Simulation summary

amorphous InGaZnO4 cooled from the melt at 3 K/ps, In atom (bonded to 6 O; 3.40 Å from the defect) at an O vacancy holding one H (charge -1; as H on metal; the missing O was bonded to 3 Ga; nearest metals Ga at 1.9 Å, Ga at 2.4 Å, Ga at 2.5 Å, Ga at 2.7 Å and Zn at 3.4 Å) by r²SCAN (remark: such values missed their lab check, which had only other elements; a learned potential made the glass; it may ionize in a larger cell; metals trap two of the electrons, and in HSE06 such forms are almost never as stable as charge +1) -> ¹¹⁵In quadrupolar coupling constant C_Q -213 MHz, asymmetry parameter η of the electric field gradient tensor 0.77